Calculated properties

Ge(110) surface with each topmost Ge atom bonded to one H atom, etch step (*Ge)(*GeH)2Ge• + CH3F(g) → (*Ge)(*GeH)2GeF + CH3(g) (the dangling bond taking F from CH3F), 1.36 nm² cell by transition-state theory on HSE06-D3(BJ)//r²SCAN+rVV10 (remark: this method missed its lab check on barriers; semilocal DFT tends to lower or remove radicals' barriers) => log10 of the rate of crossing the barrier in s⁻¹ (from the gas at 1 Torr, per free site, 25 °C) -13.6, log10 of the rate of crossing the barrier in s⁻¹ (from the gas at 1 Torr, per free site, 250 °C) -6.1, log10 of the rate of crossing the barrier in s⁻¹ (from the gas at 1 Torr, per free site, 600 °C) -1.8, log10 of the rate constant of crossing the barrier in s⁻¹ (from the adsorbed state, 25 °C) -6.9, log10 of the rate constant of crossing the barrier in s⁻¹ (from the adsorbed state, 250 °C) 1.4